Ga3Al2P5 in C2, (100) surface, 4.3 Å film | hybrid DFT (HSE06) | conduction band minimum below the vacuum level: 3.9 eV
trigonal Zr₆CN₂ in P-31m, neutral point defect V_N, supercell size: 27 atoms | DFT-PBEsol | DOS within ~0.4 eV of EF: 0.858 states/eV per atom
LiH2SeI in Pmma, As substituting for Se, 1 in 8 | DFT (r2SCAN) | energy of substitution: 1.4 eV
cubic MgRhSb in F-43m, point defect In_Mg, substitution level 1/8 | hybrid DFT (HSE06) | energy of substitution: 0.3 eV
tetragonal MgZr₃N₄ in I4/mmm, point defect P_N (next to 2 Mg and 4 Zr), substitution level 1/20 | BEEF-vdW | DOS within ~0.4 eV of EF: 0.226 states/eV per atom
chalcopyrite cadmium germanium arsenide, point defect Pt_Ge, substitution level 1/8 | DFT (r2SCAN) | lattice parameter along the a axis: 5.995 Å | unit-cell parameter c: 11.23 Å | mean dopant–neighbour distance over the 4 closest atoms: 2.397 Å | relative change in volume per atom: -0.132 %
Y2Pt3CuGe4 in P-4m2 | BEEF-vdW | DOS within ~0.4 eV of EF: 0.425 states/eV per atom
hexagonal LaCoZn in P-62m, (10-10)-oriented surface, 18.2 Å thick film | optPBE-vdW | DOS within ~0.2 eV of EF: 0.642 states/eV per atom
InGa4Al3Sb8 in Cm | hybrid DFT (HSE06) | calculated widest gap in the density of states around EF: 0.748 eV | calculated electronic gap between occupied and empty levels: 0.748 eV
monoclinic Ag₆Al in C2/m, (001)-oriented surface, 18.8 Å thick film | DFT (r2SCAN) | work function: 4.0 eV
monoclinic ZrSn₂S₂Se₄ in C2/m | rVV10 | frequency of the lowest Γ-point optical mode (negative values denote imaginary frequencies): 19.34 cm-1
tetragonal Li₂La₄AgAuO₄Se₄ in I-42m | hybrid DFT (HSE06) | alloy formation enthalpy from the P-4m2 parent compounds LiLa₂AgO₂Se₂ and LiLa₂AuO₂Se₂: -0.285 meV atom⁻¹